LAK run on LiMgPtSb (space group No. 216) finished: calculated energy band gap = 0.00 eV
HISS run on CdAt2 (space group I-42d) finished: calculated energy band gap = 2.77 eV
TM run on FeMnNbSc (space group No. 131) finished: calculated energy band gap = 0.00 eV
DFT-LDA run on In2S3 (space group No. 9), ε_[010] = -4.5%, uniaxial finished: calculated energy band gap = 1.47 eV [experimental value: unstrained In2S3 (β, I41/amd): band gap = 2.0 eV]
HSE run on CoF4Ge (space group No. 15) finished: calculated energy band gap = 4.50 eV
evGW0@r²SCAN run on ordered Hf0.75Zr0.25O2 (space group No. 38), +2% biaxial strain parallel to (001) finished: calculated energy band gap = 5.97 eV
AM05 run on ZrTiGeSi3 (space group C2), +3.6% uniaxial strain along [001] finished: calculated energy band gap = 0.00 eV
DFT-LDA run on HfZr3O8 (space group I-42m), +1.5% biaxial strain in the (100) plane finished: calculated energy band gap = 4.04 eV
HSE12s run on MgPb2Te6Zn3 (space group No. 156), in the MgHg2Zn3Te6 lattice finished: calculated energy band gap = 0.99 eV
GGA-PBEsol run on FeNi4Pd2Pt (space group No. 47), in the FeCo2PtNi4 lattice finished: calculated energy band gap = 0.00 eV
mBEEF run on CoNiRuV (space group No. 47) (remark: doubtful) finished: calculated energy band gap = 0.00 eV
GGA-PBEsol run on AsGaIn4Sb4 (space group No. 44), -0.8% biaxial strain parallel to (001) finished: calculated energy band gap = 0.00 eV
HSE run on Cl6Rb2Re (space group No. 225), in the K2ReCl6 lattice finished: calculated energy band gap = 2.83 eV
r²SCAN+SOC run on HfMgPtZn (space group No. 129) finished: calculated energy band gap = 0.00 eV
GGA-PBEsol run on Au2Bi2SbSn (space group No. 8), pressure: 2 GPa finished: calculated energy band gap = 0.00 eV
r²SCAN run on In3Pt2 (space group No. 164), ε_[11-20] = -2%, uniaxial finished: calculated energy band gap = 0.00 eV
HSE06+D3 run on C12H12S4 (space group C2/m), at 4.5 GPa finished: calculated energy band gap = 2.62 eV
HSEsol run on C7Cl5N (space group No. 7) finished: calculated energy band gap = 3.99 eV
evGW0@r²SCAN run on Ge2H6O2S (space group Cmcm), -0.75% uniaxial strain along [010] finished: calculated energy band gap = 5.59 eV
r²SCAN-L run on Ga5AlP3As3 (space group P3m1) finished: calculated energy band gap = 1.17 eV
HSE run on BaO6RhSc (space group No. 163), -2% biaxial strain parallel to (0001) finished: calculated energy band gap = 0.00 eV
HSE run on purple plague (Al2Au) (space group No. 225), +2% strain along the [110] axis, no transverse cell relaxation finished: calculated energy band gap = 0.00 eV [experimental value: unstrained Al2Au (Fm-3m): band gap = 0 eV (a metal, no gap)]
DD-RSH-CAM run on C3H6Cl6Si3 (space group No. 2), pressure: 1 GPa finished: calculated energy band gap = 8.49 eV
MS2 run on GeBiSbTe4, sheet finished: calculated energy band gap = 0.39 eV